compound & system & theory & remark & ¹⁷⁷Hf isotropic hyperfine parameter a_iso [MHz] & axial part (A∥ − A_iso)/2 of the ¹⁷⁷Hf hyperfine tensor [MHz] \\
\hline
ferroelectric orthorhombic hafnia & fluorine on the oxygen site next to fluorine on the oxygen site, charge +1, spin 1/2, on the O site with 3 Hf at a mean 2.10 Å and the O site with 3 Hf at a mean 2.10 Å, about C1 symmetry, nucleus: Hf with 5 O at 2.05 to 2.31 Å and 2 F at 2.17 to 2.31 Å, with the most spin & DD-PBE0 on HSE06 geometries & hardly checked against measurements for such a metal; this charge is never the stable one; the electron may be partly the host's own; the orbital term is left out, and may be large; the isotropic part lacks core polarization & -13.8 & 7.74 \\